Computed values

With HSE06 hybrid DFT, we obtain for orthorhombic Zn<sub>2</sub>AuCa (0 1 0) in Cmcm, #63 (9.9 Å film) a calculated E<sub>gap</sub> of 0.00 eV.

With r2SCAN meta-GGA, we obtain for monoclinic Cd<sub>2</sub>CaSrP<sub>3</sub> in Cm, #8 a m<sub>e</sub>* of 0.27 m0.

Calculations on neutral C at an interstitial site (C<sub>i</sub>) in tetragonal GaZn<sub>3</sub>Ca<sub>2</sub>Ge<sub>4</sub> in P-4m2, #115 (30-atom cell) with DFT (PBEsol) yield a density of states N(E) averaged over approximately E<sub>F</sub> ± 0.4 eV of 0.244 states/eV per atom.

Calculations on a neutral Al vacancy (site 7 of 7) in GaAl7P3As5 in Pm (32-atom cell) with DFT (PBEsol) yield an average outward displacement of the defect's nearest neighbors of -0.207 angstrom and a largest displacement magnitude among host-lattice atoms of 0.299 angstrom.

Calculations on Sr4Ag3AuBi4 in P-43m with BLYP yield a cell volume per atom of 33.5 Å3/atom.

With HSE06 hybrid DFT, we obtain for monoclinic PbK<sub>2</sub>SeTe (0 1 0) in P2<sub>1</sub>/m, #11 (6.8 Å film) an average nearest-neighbour interatomic distance of 2.959 angstrom, a height difference between the highest and lowest nuclei in the film of 5.994 angstrom and a shortest nearest-neighbor distance of 2.633 angstrom.

Calculations on hexagonal ZnCr<sub>4</sub>C<sub>2</sub>P (11-20) in P-6m2, #187 (5.7 Å film) with r2SCAN meta-GGA (remark: doubtful) yield a net magnetic moment μ of 0.63 Bohr magnetons per atom.

With DFT (PBEsol), we obtain for monoclinic Pd<sub>5</sub>Na<sub>10</sub>S<sub>9</sub>O in Cm, #8 (close pair) (remark: doubtful: the reference from which the result counts may be unsound) a defect pairing energy (negative when pairing is favourable) of -0.311 eV.

Calculations on a substitutional O impurity at the N site (O<sub>N</sub>) (next to 1 Cr, 1 Ti and 4 W) in tetragonal Cr<sub>2</sub>WTiN<sub>2</sub> in P4mm, #99 (1 in 8) with r2SCAN meta-GGA yield a unit-cell edge length a of 2.946 angstrom, a c of 7.208 angstrom, an average distance from the dopant site to its 6 nearest neighbors of 2.153 angstrom and a change in cell volume per atom of 0.276 %.

Calculations on a neutral As vacancy defect (Vac<sub>As</sub>) (site 3 of 5) in monoclinic Ga<sub>2</sub>InB<sub>2</sub>As<sub>5</sub> in Cm, #8 (30-atom cell, from the pure elements) with r²SCAN+D4 (remark: doubtful: it includes the strain energy of another functional's geometry) yield a defect formation enthalpy ΔH<sub>f</sub> of 3.44 eV.

Calculations on a (111) surface slab of RhMn<sub>3</sub> (about 8 Å thick, with Fe for the outermost Mn) with HSE06 hybrid DFT (remark: doubtful: the cells may be in different spin or electronic states, so their differences needn't come from the stated change) yield a density of states N(E) averaged over approximately E<sub>F</sub> ± 0.2 eV of 0.380 states/eV per atom.

With r2SCAN meta-GGA, we obtain for Ca2ScBiO6 in P21/c (remark: doubtful) a directionally averaged hole effective mass (harmonic mean) of 1.959 m0.